{"formula": "amorphous SiO2 surface bearing 4.1 OH groups per nm²", "case": "reaction O-H* + Ta(NMe2)5 → O-Ta(NMe2)4* + HNMe2 (Ta(NMe2)5 = pentakis(dimethylamido)tantalum) at a full inhibitor layer of (dimethylamino)trimethylsilane (bound by SiMe3(NMe2) + H* → SiC3H9* + C2H7N; 2.8 per nm²), less one molecule per cell,, 1.45 nm² cell", "xc": "r2SCAN+rVV10", "remark": "one patch of a glass that a learned potential made; the slab has a lower form", "Bader charge of the reacting O atom at the transition state [e]": -1.57, "Bader charge of the reacting H atom at the transition state [e]": 0.51, "Bader charge of the reacting Ta atom at the transition state [e]": 2.62, "Bader charge of the reacting N atom at the transition state [e]": -1.20}